* GeS₂ glass, reaction S-S + HF → S-F + H-S of one molecule with one S-S bond, at one 2.02 Å bond picked for a low product and as typical, with the attacked S bonded to 1 S and 1 Ge, and the leaving S to 1 S and 1 Ge at an angle of 105° to the bond, with the molecule beside it, before it reacts: r²SCAN+rVV10 (remark: a learned potential made the glass) QTAIM charge of the attacked S center -0.26 e, Bader effective charge of the departing S atom -0.29 e, Bader charge on the F atom of the molecule -0.79 e, net atomic charge of the transferred H from Bader analysis 0.72 e